Within r2SCAN molecular dynamics, one impact of a neutral 25 eV H atom on bare α-quartz SiO2(0001), siloxane-reconstructed (incident along the normal, aimed at a point 0.1 Å from the highest Si atom, on a line that passes 1.57 Å from O at the top and 1.51 Å from O 0.1 Å below the top, slab at 0 K, at the moment of the greatest force on the projectile) (remark: the pseudopotentials make the closest collision's repulsion too low; one trajectory, not a mean) is found to have a projectile–nearest Si distance of 0.71 Å, an instantaneous penetration depth of the projectile from the topmost host atom (negative above it) of -0.06 Å and an E_k(projectile) of 0.56 eV.